Calculated properties

We ran LDA on Zr2Ag (I4/mmm) and found that its lowest optical phonon at the zone centre (negative if imaginary) is 122.3 cm⁻¹.

When trigonal ReMoS4 (P-3m1, #164) is calculated with r²SCAN+rVV10 (remark: doubtful: it includes the strain energy of another functional's geometry), the energy of formation is -0.7 eV per atom.

We ran HSE06 on alpha-BIBO and found that its calculated smallest direct gap is 5.607 eV.

We ran PBEsol on monoclinic Ga6PAs5 (Cm, #8) (-0.75% (001) biaxial strain) and found that its calculated smallest direct gap is 0.415 eV.

When rhombohedral Nb5C2N3 (R-3m, #166) (-1% (10-10) biaxial strain) is calculated with PBE, the energy relative to the unstrained cell is 3.779 meV/atom and the mean in-plane stress, positive in tension is -5.453 GPa.

When orthorhombic AuAgSn8 (C222, #21) (with the lattice vectors of AuCuSn8) is calculated with PBEsol, the mean distance to the nearest neighbour is 2.828 Å and the mean distance from the Ag site to its 8 nearest neighbours is 2.850 Å.

When tetragonal SrNi2As2 (I4/mmm, #139) (+3% (001) biaxial strain) is calculated with RPBE, the volume is 20 Å³ per atom.

When ScAl2InO6 (R3) is calculated with PBEsol (remark: doubtful), the hole mass (harmonic mean over directions) is 4.762 m_e.